Computed values

1. elemental silicon, nearest-neighbor N(i)–C(i) pair, charge 0, spin 1/2, about Cs symmetry, nucleus: Si with 4 Si at 2.32 to 2.36 Å, 3.36 Å from the atom with the most spin, mean of 2 alike: HSE06 spin-up minus spin-down electron count in the atom's Voronoi cell 0.040 electrons, net s-electron spin within the atom's projector augmented-wave sphere 0.006 electrons, site-projected net spin of p character (PAW sphere) 0.016 electrons
2. 4H-SiC (P63mc), Si on C's site next to a vacancy of C, 4H polytype, charge +1, spin 1/2, on the quasi-cubic site of C and the quasi-cubic site of C, about C1 symmetry, nucleus: Si with 4 Si at 2.16 to 2.21 Å, part of the defect, 3.5 Å from the atom with the most spin: r2SCAN on HSE06 geometries spin-up minus spin-down electron count in the atom's Voronoi cell 0.022 electrons
3. alpha-quartz silicon(IV) oxide (P3_221), point defect Pt(i), charge +1, spin 1/2, about C2 symmetry, nucleus: Si with 4 O at 1.60 to 1.64 Å, 3.28 Å from the atom with the most spin, mean of 2 alike: PBEsol on HSE06 geometries spin-up minus spin-down electron count in the atom's Voronoi cell 0.000 electrons
4. monoclinic hafnium dioxide, point defect W(i), charge +3, spin 1/2, about C1 symmetry, nucleus: O with 1 W at 2.05 Å and 3 Hf at 2.17 to 2.19 Å, 2.05 Å from the atom with the most spin: r2SCAN on HSE06 geometries spin-up minus spin-down electron count in the atom's Voronoi cell 0.060 electrons
5. zinc-blende GeSi, nearest-neighbor V(Si)–P(Ge) pair, an ordered alloy, charge 0, spin 1/2, about Cs symmetry, nucleus: Si with 4 Ge at 2.39 to 2.43 Å, 5.91 Å from the atom with the most spin, mean of 2 alike: PBEsol on HSE06 geometries spin-up minus spin-down electron count in the atom's Voronoi cell 0.030 electrons
6. beta-trisilicon tetranitride, nearest-neighbor V(N)–Si(N) pair, charge +1, spin 1/2, on the N site with 3 Si at a mean 1.73 Å and the N site with 3 Si at a mean 1.74 Å, about C1 symmetry, nucleus: Si with 4 N at 1.72 to 1.73 Å, 2.9 Å from the atom with the most spin: r2SCAN on HSE06 geometries spin-up minus spin-down electron count in the atom's Voronoi cell 0.011 electrons
7. sinoite (disilicon dinitride oxide), point defect Al(Si), charge 0, spin 1/2, about C1 symmetry, nucleus: Si with 1 O at 1.61 Å and 3 N at 1.71 to 1.76 Å, 1.76 Å from the atom with the most spin, mean of 2 alike: r2SCAN on HSE06 geometries spin-up minus spin-down electron count in the atom's Voronoi cell -0.006 electrons
8. gallium monoarsenide, point defect As(Ga), charge +1, spin 1/2, about Td symmetry, nucleus: Ga with 4 As at 2.45 to 2.46 Å, 4.7 Å from the atom with the most spin, mean of 6 alike: PBEsol on HSE06 geometries spin-up minus spin-down electron count in the atom's Voronoi cell 0.000 electrons
9. zinc monoxide, nearest-neighbor V(Zn)–Si(Zn) pair, charge +1, spin 1/2, about C1 symmetry, nucleus: Zn with 4 O at 1.97 to 1.98 Å, 3.56 Å from the atom with the most spin: HSE06 spin-up minus spin-down electron count in the atom's Voronoi cell -0.001 electrons, atomic d spin population ρ_d (PAW sphere) 0.001 electrons
10. θ-aluminium oxide (C2/m), point defect F(O), charge 0, spin 1/2, on the O site with 3 Al at a mean 1.79 Å, about Cs symmetry, nucleus: F with 3 Al at 1.81 to 1.98 Å, part of the defect, 1.97 Å from the atom with the most spin: PBEsol on HSE06 geometries (remark: this charge is never the stable one) spin-up minus spin-down electron count in the atom's Voronoi cell 0.104 electrons
11. gallium mononitride, nearest-neighbor V(N)–Fe(Ga) pair, charge +2, spin 2, about Cs symmetry, nucleus: Ga with 4 N at 1.94 to 1.96 Å, 3.2 Å from the atom with the most spin, mean of 2 alike: r2SCAN on HSE06 geometries spin-up minus spin-down electron count in the atom's Voronoi cell 0.011 electrons
12. hafnium zirconate (Pc), point defect C(O), polar orthorhombic phase, Hf and Zr in alternate (001) planes, charge -1, spin 1/2, on the O site with 2 Hf and 2 Zr at a mean 2.19 Å, about C1 symmetry, nucleus: Hf with 7 O at 2.04 to 2.25 Å, 4.23 Å from the atom with the most spin: PBEsol on HSE06 geometries (remark: this charge is never the stable one) spin-up minus spin-down electron count in the atom's Voronoi cell 0.006 electrons
13. β-Ga2O3 (C2/m), P on O's site, charge 0, spin 1/2, on the O site with 3 Ga at a mean 1.91 Å, about Cs symmetry, nucleus: P with 3 Ga at 2.20 to 2.28 Å, part of the defect and with the most spin: PBEsol on HSE06 geometries (remark: this charge is never the stable one) spin-up minus spin-down electron count in the atom's Voronoi cell 0.596 electrons
14. gallium monophosphide, point defect V(Ga), charge -1, spin 1, about C3v symmetry, nucleus: Ga with 4 P at 2.33 to 2.39 Å, 4.44 Å from the atom with the most spin, mean of 3 alike: DD-PBE0 on HSE06 geometries spin-up minus spin-down electron count in the atom's Voronoi cell 0.005 electrons
15. cubic yttrium(III) oxide (Ia-3), point defect N(O), charge +2, spin 1/2, about C1 symmetry, nucleus: Y with 5 O at 2.20 to 2.27 Å and 1 N at 2.30 Å, 2.3 Å from the atom with the most spin: DD-PBE0 on HSE06 geometries spin-up minus spin-down electron count in the atom's Voronoi cell -0.005 electrons